Calculations on ordered BeHg0.5Zn0.5Te0.5Se1.5 [#8] ((001)-plane biaxial strain: +0.8%) with r²SCAN yield a longest Be–X distance (X = first-shell neighbor) of 2.510 Å and a strain along the (001) plane normal of -0.722 %.